Calculated properties

Formula  System  Functional  Remark  Result
a-InGaZnO4 (cooling rate 270 K/ps)  O atom (bonded to 1 In, 1 Ga and 2 Zn; 3.42 Å from the defect) at interstitial H (charge +1; as a hydroxyl; nearest metals Zn at 2.6 Å, Zn at 2.6 Å, Zn at 2.7 Å, In at 2.9 Å and Ga at 3.1 Å)  r²SCAN  such values missed their lab check; a learned potential made the glass  nuclear quadrupole coupling constant C_Q of ¹⁷O -3.35 MHz; quadrupolar asymmetry parameter η_Q 0.88
amorphous In-Ga-Zn oxide (In:Ga:Zn = 1:3:2)  O atom (bonded to 1 In, 1 Ga and 2 Zn; 2.94 Å from the defect) at interstitial H (charge -1; as H on metal; nearest metals Zn at 1.6 Å, Ga at 2.2 Å, Zn at 2.7 Å, Ga at 2.9 Å and In at 3.0 Å)  HSE06 on r²SCAN geometries  such values missed their lab check; a learned potential made the glass; usually not the lowest form at this charge  nuclear quadrupole coupling constant C_Q of ¹⁷O 2.91 MHz